Calculated properties

Task: estimate the DFT (r2SCAN) result for a Zn atom (neighbours O at 1.91, 2.00, 2.06, 2.16 and 2.34 Å; nearest metal Ga at 2.81 Å; 6.13 Å from the defect) at an O vacancy holding one H (charge 0; as H on metal; the missing O was bonded to 3 Ga; nearest metals Ga at 1.8 Å, Ga at 1.9 Å, Ga at 2.3 Å, Ga at 2.9 Å and Ga at 3.3 Å) in a-Ga-Zn-O (cation ratio Ga:Zn = 5:1) (remark: a learned potential made the glass; this form is never the stable one in HSE06).
Answer: local s spin magnetization inside the PAW sphere 0.008 electrons, l = 1 projected spin population in the atom's PAW augmentation sphere 0.004 electrons and on-site d spin population (PAW sphere) 0.003 electrons

Task: estimate the LAK on r2SCAN geometries result for an In atom (neighbours O at 2.08, 2.10, 2.14, 2.20 and 2.25 Å; nearest metal Zn at 3.11 Å; 5.16 Å from the defect) at an O vacancy (charge +1; the missing O was bonded to 2 In and 2 Zn; nearest metals In at 1.7 Å, Zn at 2.2 Å, Zn at 2.5 Å, In at 2.6 Å and Zn at 2.9 Å) in a-In-Zn-O (cation ratio In:Zn = 1:2) (remark: a learned potential made the glass; it may ionize in a larger cell; this form is never the stable one in HSE06).
Answer: local s spin magnetization inside the PAW sphere 0.001 electrons, l = 1 projected spin population in the atom's PAW augmentation sphere 0.000 electrons and on-site d spin population (PAW sphere) 0.000 electrons

Task: estimate the a collision-limit estimate on CCSD(T)//PBE0-D3(BJ) result for the gas-phase reaction Mg(acac)2(OH2) → Mg(acac)2 + H2O (acac: acetylacetonato) (remark: not checked against measurements).
Answer: upper bound on log10(k∞/s⁻¹) at 200 °C 11.7, upper bound on log10(k∞/s⁻¹) at 300 °C 12.5 and upper bound on log10(k∞/s⁻¹) at 400 °C 13.0

Q: What does rev-vdW-DF2 give for *CH2NH → *CH2 + *NH on the Si-terminated (10-12) facet of NbSi2 (remark: this method missed its lab check; the surface itself rearranges)?
A: The forward activation barrier from the adsorbed reactant is 0.91 eV and the transition-state energy referenced to the vapour-phase reactant is -1.01 eV.

Q: What does PBEsol on HSE06 geometries give for interstitial N in diamond cubic Si in Fd-3m (charge 0, spin 1/2, about Cs symmetry, nucleus: Si with 4 Si at 2.37 to 2.46 Å, 3.29 Å from the atom with the most spin) (remark: the isotropic part lacks core polarization)?
A: The ²⁹Si isotropic hyperfine coupling constant is -77.0 MHz and the anisotropic ²⁹Si hyperfine constant b (A∥ = a + 2b) is 1.85 MHz.

Q: What does DFT (r2SCAN) give for HfO2 in P2_1/c (monoclinic baddeleyite phase, a < b < c, β = 100°, [100] tension, all other stress components relaxed)?
A: The small-strain Young's modulus is 243 GPa.

Q: What does hybrid DFT (HSE06) give for C on N's site next to P on Si's site in beta-Si3N4 in P63/m (charge -1, spin 1/2, on the N site with 3 Si at a mean 1.74 Å, about Cs symmetry, nucleus: P with 1 C at 1.71 Å and 3 N at 1.73 to 1.82 Å, part of the defect and with the most spin) (remark: this charge is never the stable one; the isotropic part lacks core polarization)?
A: The isotropic ³¹P hyperfine coupling constant is 2885 MHz and the ³¹P dipolar HFC A_dip (A∥ = A_iso + 2A_dip) is 112 MHz.

Task: estimate the RPBE ΔSCF on r2SCAN+rVV10 geometries result for a Cl atom (in BCl; bonded to B) of reacted BCl3 (split into BCl (on Co) and 2 × Cl (on Co)) on bare Co(0001) slab (surface coverage 1.19 nm⁻²) (remark: not checked against measurements; other products may be lower).
Answer: ΔEB(Cl 2p3/2) relative to B-bonded Cl in BCl3 gas with the surface's pre-adsorption work function added -2.91 eV